DFT results

hydroxylated monoclinic ZrO2(-111), with 4.5 bridging OH per nm², Zr atom (in Br3Zr; bonded to 3 Br, and to 3 O of the surface) of the adsorbed product of the step O-H* + ZrBr4 → O-ZrBr3* + HBr, coverage 0.75 per nm² by PBEsol ΔSCF on r²SCAN+rVV10 geometries (remark: its lab check passed, but had no case like this; its calibration, in a metal, may not carry over; the product may have lower forms; less sure for a transition metal in a compound) → Zr 3d5/2 core ionization energy (relative to the vacuum level of the surface with no adsorbate, calibrated using one experimental peak) 186.06 eV